First-principles data

compound & space group & case & method & remark & result \\
\hline
Mg₃AsCl₃ & Pm3̄m & - & PET-OMAD-S (machine-learned potential) & - & minimum optical phonon frequency ω_min at the Γ point (imaginary modes negative) 84.92 1/cm \\
Rb₂SnF₂Cl₄ & C2/m & - & PBEsol & - & minimum optical phonon frequency ω_min at the Γ point (imaginary modes negative) -41.04 1/cm; average high-frequency dielectric constant 2.565; long-wavelength index of refraction (isotropic average) 1.601 \\
CdRu₂Al₃ & P4/mmm & - & PET-OMAD-S (machine-learned potential) & - & minimum optical phonon frequency ω_min at the Γ point (imaginary modes negative) 82.95 1/cm \\
PbN₃Cl & P2₁/m & ε_[001] = +1.6%, uniaxial & PBEsol & - & minimum optical phonon frequency ω_min at the Γ point (imaginary modes negative) 33.26 1/cm; average high-frequency dielectric constant 5.460; long-wavelength index of refraction (isotropic average) 2.337 \\
In₄Se₃S & R3m & under 2 GPa pressure & r2SCAN+D3(BJ) & - & minimum optical phonon frequency ω_min at the Γ point (imaginary modes negative) 26.10 1/cm \\
Sc₂YAlN₄ & P3m1 & with the lattice vectors of Sc₂InAlN₄ & PBEsol & - & minimum optical phonon frequency ω_min at the Γ point (imaginary modes negative) 88.16 1/cm; average high-frequency dielectric constant 6.486; long-wavelength index of refraction (isotropic average) 2.547; optical birefringence (extraordinary minus ordinary) -0.035 \\
Ba2AgAs & R-3m & - & r2SCAN & - & minimum optical phonon frequency ω_min at the Γ point (imaginary modes negative) 54.69 1/cm; lattice thermal conductivity (κxx + κyy + κzz)/3 at 300 K 0.992 W m⁻¹ K⁻¹; in-plane (⊥ c) lattice thermal conductivity at 300 K 1.101 W m⁻¹ K⁻¹; phonon thermal conductivity along the c-axis at 300 K 0.773 W m⁻¹ K⁻¹; mean κ_lat of the monoisotopic crystal at T = 300 K 0.994 W m⁻¹ K⁻¹ \\
Sn₄AsI₅ & C2/m & - & r2SCAN & - & minimum optical phonon frequency ω_min at the Γ point (imaginary modes negative) -45.40 1/cm \\
Na₂LiMoF₆ & Fm3̄m & - & PBEsol & - & minimum optical phonon frequency ω_min at the Γ point (imaginary modes negative) -128.8 1/cm \\
Mn2FeMoO6 & R3 & - & PBEsol & doubtful & minimum optical phonon frequency ω_min at the Γ point (imaginary modes negative) 113.5 1/cm \\
NbSe2IBr & P-1 & - & r2SCAN+D3(BJ) & - & minimum optical phonon frequency ω_min at the Γ point (imaginary modes negative) 55.54 1/cm \\
scheelite-type BaMoO₄ & - & -1.5% isotropic strain within the (001) plane & PBEsol & - & minimum optical phonon frequency ω_min at the Γ point (imaginary modes negative) 71.88 1/cm; average high-frequency dielectric constant 3.695; long-wavelength index of refraction (isotropic average) 1.922; optical birefringence (extraordinary minus ordinary) -0.004 \\